Computed values

V3B2 (P4/mbm, No. 127), (100) slab, 8.5 Å film / r2SCAN / work function 4.12 eV
SrB6 (Pm-3m, No. 221), (110) slab, 8.9 Å film / PBE+D3(BJ) / work function 4.81 eV [lab value: SrB6 (Pm-3m): work function = 2.67 eV (thermionic emission)]
CrFe2 (Fmmm, No. 69), (001) slab, 17.8 Å film / PBE (remark: not the ground state) / work function 4.72 eV
B33 ZrNi, (010) slab, 14.8 Å film / LDA / work function 3.84 eV
TiAl2, film with its surfaces parallel to the (010) planes, about 12 Å thick / LDA / work function 4.45 eV
Mg2Hg (Pnma), (100) surface, 9.2 Å film / LDA / work function 3.00 eV
PtCu5 (C2/m), (100) surface, 15.7 Å film / PBEsol / work function 4.65 eV
Bi2Sb2SeTe2S3, Si substituting for Sb (3-fold site) in a sheet, 12.5% Si / PBE+D3 / work function 4.73 eV
ZrMoN2 (P-6m2), (11-20) surface, 5.5 Å film / revPBE / work function 2.81 eV
CaCo2As2 (I4/mmm, No. 139), (100) slab, 8.0 Å film / LDA / work function 4.48 eV
GeO2 (I41/amd, No. 141), (001) slab, 9.1 Å film / PBEsol / work function 6.66 eV [lab value: GeO2 (rutile, P42/mnm): work function = 5.5 eV]
ordered Hf0.5Ti0.5Ge0.5Si1.5 (C2, No. 5), (100) slab, 4.3 Å film / r2SCAN / work function 4.13 eV